r2SCAN run on TaVSe₂Te₂ (space group P6̄m2, hexagonal), fixed TaNbSe₂Te₂ cell finished: density of states within about 0.2 eV of the Fermi level = 0.727 states/eV per atom, spin polarisation near the Fermi level = 15.04 %, largest spin moment on one atom = 1.367 μB
HSE06 run on AgBiPCl (space group Pmn2₁, orthorhombic) finished: calculated band gap = 0.9 eV
PBEsol run on TaSiC₂ (space group P6₃mc, hexagonal), sheared by +5.4% between the [11̄00] and [112̄0] axes finished: density of states within about 0.2 eV of the Fermi level = 0.363 states/eV per atom, energy relative to the unstrained cell = 14.72 meV/atom, shear stress = 7.190 GPa
PBEsol run on CsCl-type DyAl finished: net magnetic moment = 2.4 μB/atom